Computed values

When the reaction Ru(dmbd)(CO)3* → Ru(CH3C(CH2)C(CH2)CH2)(CO)3* + H* on Ru(10-15) precovered with 1.2 dmbd per nm² (1.69 nm² cell, dmbd: 2,3-dimethylbutadiene) is calculated with r2SCAN+rVV10//rev-vdW-DF2 (remark: the same calculation in rev-vdW-DF2 missed its lab check on clean surfaces' barriers; an adsorbed state may be short-lived), the activation barrier relative to the adsorbed reactant is 0.64 eV.

When dissociation of adsorbed cyclo[CH(SiCl₃)CHCHCHCH] into adsorbed Cp and adsorbed SiCl₃ on Si/Ti-terminated C54 TiSi₂(131), with axes a < b < c is calculated with r2SCAN+rVV10//rev-vdW-DF2 (remark: the same calculation in rev-vdW-DF2 missed its lab check), the activation barrier relative to the adsorbed reactant is 0.56 eV and the transition-state energy referenced to the vapor-phase reactant is -1.35 eV.

We ran rev-vdW-DF2 on the SiHCl₃* → SiHCl₂* + Cl* step on Ni/Si-terminated NiSi(111) carrying 1.3 preadsorbed N,N'-diisopropylacetamidinate (iPr-amd) ligands per nm² (1.54 nm² cell, iPr-amd: N,N'-diisopropylacetamidinate) (remark: this method missed its lab check on clean surfaces' barriers; a lower path, on which other bonds change too, may exist) and found that its activation barrier relative to the adsorbed reactant is 1.14 eV, its activation barrier for the back reaction starting from separately adsorbed products is 2.43 eV and its transition-state energy referenced to the vapor-phase reactant is 0.66 eV.

We ran rev-vdW-DF2 on AlH(CH₃)₂* ⟶ AlH(CH₃)* + CH₃* on Al/Ni-terminated NiAl(110) with an iPr-amd areal density of 1.2 per nm² (1.64 nm² cell, iPr-amd: N,N'-diisopropylacetamidinate) (remark: this method missed its lab check on clean surfaces' barriers) and found that its activation barrier relative to the adsorbed reactant is 0.45 eV, its activation barrier for the back reaction starting from separately adsorbed products is 0.21 eV and its transition-state energy referenced to the vapor-phase reactant is -1.28 eV.

We ran optB88-vdW//rev-vdW-DF2 on the elementary step Rh(acac)3* → Rh(CH₃C(O)CHC(CH₂)O)(acac)2* + H* on Rh(111) with 11.4 Al nm⁻² preadsorbed (1.57 nm² cell, acac: acetylacetonate) (remark: the same calculation in rev-vdW-DF2 missed its lab check on clean surfaces' barriers; the surface itself rearranges; the layer has a lower arrangement that the search missed; the search may have missed a lower arrangement of the layer) and found that its activation barrier relative to the adsorbed reactant is 0.83 eV.

We ran optB88-vdW//rev-vdW-DF2 on acac* → CH₃C(O)CHC(CH₂)O* + H* on the Ir(100) surface (acac: acetylacetonate) (remark: the same calculation in rev-vdW-DF2 missed its lab check) and found that its activation barrier relative to the adsorbed reactant is 0.62 eV.

When the reaction Al(CH3CH(CH2)CH3)3* → Al(CH3CH(CH2)CH3)2* + CH3CH(CH2)CH3* on Al-terminated RuAl(100) precovered with 1.2 chd per nm² (1.61 nm² cell, chd: 1,3-cyclohexadiene) is calculated with r2SCAN+rVV10//rev-vdW-DF2 (remark: the same calculation in rev-vdW-DF2 missed its lab check on clean surfaces' barriers; the path may rise further; only an estimate, as no saddle converged), the activation barrier relative to the adsorbed reactant is 0.12 eV.

When CH₃CH₂OH* dissociation to CH₃CHOH* + H* on (CH₃)₃CN/Mo(110) with 2.9 (CH₃)₃CN species/nm² (1.75 nm² cell) is calculated with optB88-vdW//rev-vdW-DF2 (remark: the same calculation in rev-vdW-DF2 missed its lab check on clean surfaces' barriers), the activation barrier relative to the adsorbed reactant is 0.83 eV and the activation barrier for the back reaction starting from separately adsorbed products is 1.19 eV.

We ran optB88-vdW//rev-vdW-DF2 on the reaction SiH3N(CH3)2* → SiH2N(CH3)2* + H* on Si-terminated CoSi2(111) precovered with 2.7 Me-amd per nm² (1.49 nm² cell, Me-amd: N,N'-dimethylacetamidinate) (remark: the same calculation in rev-vdW-DF2 missed its lab check on clean surfaces' barriers; an adsorbed state may be short-lived; the layer has a lower arrangement that the search missed) and found that its activation barrier relative to the adsorbed reactant is 0.79 eV.

When scission of surface-bound Pt(CH₃)₂(CO)₂ into surface-bound Pt(CH₃)₂(CO) and CO on Pt(111) is calculated with rev-vdW-DF2 (remark: this method missed its lab check), the activation barrier relative to the adsorbed reactant is 0.10 eV and the transition-state energy referenced to the vapor-phase reactant is -2.64 eV.

We ran RPBE//rev-vdW-DF2 on the reaction Mo(CH3NCH2)* → Mo* + CH3NCH2* on Si-terminated Mo3Si(110) precovered with 17.7 Si per nm² (1.35 nm² cell) (remark: the surface itself rearranges; the barrier may be too high, as the path starts above the reactants' lowest state; the search may have missed a lower arrangement of the layer; only an estimate, as no saddle converged) and found that its activation barrier relative to the adsorbed reactant is 1.44 eV.

When decomposition of Al(Me-amd)(C₂H₅)₂* to Al(C₂H₅)₂* + Me-amd* on the Al-terminated (101̄1) face of Ni₂Al₃ (Me-amd: N,N'-dimethylacetamidinate) is calculated with RPBE//rev-vdW-DF2, the activation barrier relative to the adsorbed reactant is 0.83 eV and the transition-state energy referenced to the vapor-phase reactant is 0.43 eV.

When the reaction CH3NCH2* → CH3N* + CH2* on Al/Cu-terminated θ-CuAl2(101) is calculated with RPBE//rev-vdW-DF2, the activation barrier relative to the adsorbed reactant is 1.49 eV and the transition-state energy referenced to the vapor-phase reactant is 0.80 eV.

When the surface reaction HfHNF_ads → HfNF_ads + H_ads on HfN(100), Hf/N termination is calculated with optB88-vdW//rev-vdW-DF2 (remark: the same calculation in rev-vdW-DF2 missed its lab check), the activation barrier relative to the adsorbed reactant is 0.97 eV.

We ran rev-vdW-DF2 on dissociation of adsorbed Al(N(CH₃)₂)I2 into adsorbed AlI₂ and adsorbed N(CH₃)₂ on Al-terminated D023-ZrAl₃(110) (remark: this method missed its lab check) and found that its activation barrier relative to the adsorbed reactant is 0.65 eV and its transition-state energy referenced to the vapor-phase reactant is -2.20 eV.

We ran RPBE//rev-vdW-DF2 on Co(CH₂CHCH₂)(CO)₃* → Co(CO)₃* + CH₂CHCH₂* on CH₂CHCH₂-precovered (2.6 nm⁻²) Co/Si-terminated CoSi(100) (1.56 nm² cell) (remark: the reactant is unbound in this method, so this means little) and found that its activation barrier relative to the adsorbed reactant is 1.02 eV.

When the reaction AlH3(N(CH3)3)* → AlH2(N(CH3)3)* + H* on Al-terminated Al3Ti(110) precovered with 7.1 Br per nm² (1.4 nm² cell) is calculated with optB88-vdW//rev-vdW-DF2 (remark: the same calculation in rev-vdW-DF2 missed its lab check on clean surfaces' barriers; the surface itself rearranges; an adsorbed state may be short-lived; the layer has a lower arrangement that the search missed; the layer rearranges into a higher form than its reference, and a lower one may exist; the search may have missed a lower arrangement of the layer; may include a further rebuilding of the surface), the activation barrier relative to the adsorbed reactant is 0.68 eV.

When H loss from Si₃H₈* to give SiH₃SiH₂SiH₂* and H* on the Si-terminated (112) facet of tetragonal-phase MoSi₂ already carrying 5.6 I adatoms per nm² (1.24 nm² cell) is calculated with optB88-vdW//rev-vdW-DF2 (remark: the same calculation in rev-vdW-DF2 missed its lab check on clean surfaces' barriers; the surface itself rearranges; the barrier may be far too high, as the path may not begin at the reactant's lowest pose; the layer rearranges into a higher form than its reference, and a lower one may exist; the search may have missed a lower arrangement of the layer), the activation barrier relative to the adsorbed reactant is 1.24 eV.

When TaF₅* → TaF₄* + F* on the Al-terminated Al₃Ta(110) surface with 7.2 CH₃/nm² preadsorbed (1.4 nm² cell) is calculated with rev-vdW-DF2 (remark: this method missed its lab check on clean surfaces' barriers; an adsorbed state may be short-lived; the layer has a lower arrangement that the search missed; the saddle has no imaginary mode on a rigid slab; the layer rearranges into a lower form than its reference), the activation barrier relative to the adsorbed reactant is 0.32 eV.

We ran rev-vdW-DF2 on Ta(CH₃)(NH₂)Cl₂* → Ta(CH₃)Cl₂* + NH₂* on the N-terminated ε-TaN(101̄1) surface (remark: this method missed its lab check) and found that its activation barrier relative to the adsorbed reactant is 0.81 eV.

When the reaction SiBr2* → SiBr* + Br* on Si-terminated NbSi2(10-12) precovered with 15.6 Si per nm² (1.53 nm² cell) is calculated with r2SCAN+rVV10//rev-vdW-DF2 (remark: the same calculation in rev-vdW-DF2 missed its lab check on clean surfaces' barriers; the surface itself rearranges; an adsorbed state may be short-lived; the layer has a lower arrangement that the search missed; the layer is metastable), the activation barrier relative to the adsorbed reactant is 0.47 eV.

We ran optB88-vdW//rev-vdW-DF2 on the elementary step AlH₂I* → AlH₂* + I* on the Al/Cu-terminated η2-CuAl(001) surface, with cell axes ordered b < c < a (remark: the same calculation in rev-vdW-DF2 missed its lab check) and found that its activation barrier relative to the adsorbed reactant is 0.12 eV and its transition-state energy referenced to the vapor-phase reactant is -2.12 eV.

When the elementary step *CH₂C → *CHC + *H over Sc/Si-terminated ScSi(010) (lattice parameters ordered c < a < b) is calculated with rev-vdW-DF2 (remark: this method missed its lab check), the activation barrier relative to the adsorbed reactant is 0.89 eV.

When the surface reaction SiBrCl₃(a) → SiBrCl₂(a) + Cl(a) on the Si termination of HfSi(210) (unit cell axes b < c < a) is calculated with RPBE//rev-vdW-DF2 (remark: the reactant is unbound in this method, so this means little), the activation barrier relative to the adsorbed reactant is 0.54 eV.